DFT results

r²SCAN+U gives monoclinic MgMn₂(PO₄)₂ [C2/c] a n(Mn 3d) per atom summed over filled states of 5.2, an occupied Mn 3d band center relative to the valence band maximum of -2.47 eV, a n(P 3p) per atom summed over filled states of 1.0, an occupied P 3p band center relative to the valence band maximum of -6.43 eV, a n(O 2p) per atom summed over filled states of 5.1 and an occupied O 2p band center relative to the valence band maximum of -4.19 eV.
r2SCAN predicts that LaEuPt2Ge4 [Amm2] has a n(Eu 4f) per atom summed over filled states of 6.8, an occupied Eu 4f band centre relative to EF of -0.37 eV, a n(Pt 5d) per atom summed over filled states of 8.9, an occupied Pt 5d band centre relative to EF of -4.11 eV, a n(Ge 4s) per atom summed over filled states of 1.4 and an occupied Ge 4s band centre relative to EF of -8.91 eV.